Calculated properties

SnGe4C7 in P3m1 by HSE06 -> theoretical energy gap 0.0 eV